Computed values

formula & space group & theory & result \\
\hline
NiScAlO4 & Imma & r2SCAN+U & first-neighbor distance r(Al–O) 1.80 Å; first-neighbor distance r(Ni–O) 2.08 Å; first-neighbor distance r(Sc–O) 2.09 Å \\
LaAlO$_3$ & #63 & DFT-r2SCAN & first-neighbor distance r(Al–O) 1.73 Å; first-neighbor distance r(La–O) 2.37 Å \\
K2CoI3Br & P21/m & r2SCAN+U+rVV10 & first-neighbor distance r(Co–Br) 2.40 Å; first-neighbor distance r(Co–I) 2.60 Å; first-neighbor distance r(K–Br) 3.28 Å \\
Ag5SbTe4 & C2/m & r2SCAN+rVV10 & first-neighbor distance r(Ag–Te) 2.75 Å; first-neighbor distance r(Sb–Te) 3.10 Å \\